Calculated properties

GAM gives ordered Cs0.8K0.2H(11-20) in R-3m, #166 (6.5-Å-thick slab) an ionization potential of 2.94 eV.
DFT-r2SCAN predicts that ordered AlAs0.6Sb0.4(11-20) in R3m, #160 (4.1-Å-thick slab) has an ionization potential of 5.71 eV.
SOGGA gives β-RbCrCl3(100) (6.0-Å-thick slab) (remark: not the ground state) an ionization potential of 3.34 eV.
DFT-PBEsol predicts that the (11-20) surface of SrAuAs in P-6m2 (8.9 Å film) has an ionization potential of 3.71 eV.